According to HSE, Zn4S2SeTe (Pm) has a theoretical E_g of 1.97 eV.
According to GAM, Hf3WC4 (Pm-3m) has a ν_H of 0.217, a v_L (polycrystal) of 6.084 km s⁻¹, a transverse elastic wave velocity in the polycrystal of 3.659 km s⁻¹ and a Debye temperature Θ_D from the average sound velocity of 531.8 K.
At the vdW-DF-cx level, Hf3NbC2N2 (P-6m2) shows a formation enthalpy of -1.24 eV/atom.
According to rVV10, FeCoS2 (P-4m2) has a c13 of 19.22 GPa, a c33 of 44.45 GPa, a c44 of 10.86 GPa and a ν_H of 0.253.
At the PET-OMat-S (machine-learned potential) level, VNbMo4 (P-3m1) shows a bulk modulus K of 228 GPa.
According to GGA-PBEsol, Mg2AgAlTe4 (I-42m) has a volume of 31.6 Å^3/atom.
At the GGA-PBEsol level, CsNaZn2P2 (P4mm) (remark: doubtful) shows a static dielectric constant of 16.1.
According to PBEsol on HSE06 bands + spin-orbit coupling, ScIn2GaN4 (R3m) has a direction-averaged μ_e at 300 K of 1055 cm2/V·s, an electron mobility (⊥ c, 300 K) of 1012 cm2/V·s, a μ_e along c at 300 K of 1141 cm2/V·s, a μ_p at 300 K (isotropic average) of 42.39 cm2/V·s, a hole mobility perpendicular to the c axis at 300 K of 47.30 cm2/V·s and a hole mobility parallel to c at T = 300 K of 32.57 cm2/V·s.
According to DFT-LDA, Ba4FeCoO6 (C2/m) (remark: doubtful: it includes the strain energy of another functional's geometry) has a formation enthalpy of -2.39 eV/atom.
At the PET-OMat-S (machine-learned potential) level, RuAu3 (Pm-3m) shows a bulk modulus K of 142 GPa.
At the GFN1-xTB (tight binding) level, In4AlP4As (I-4m2) (at a pressure of 1 GPa) shows a volume of 25.2 Å^3/atom.
At the PET-OMAD-S (machine-learned potential) level, SrMgIn2 (Fm-3m) (remark: without LO-TO splitting) shows a maximum zone-center phonon frequency (no LO-TO splitting) of 153 1/cm.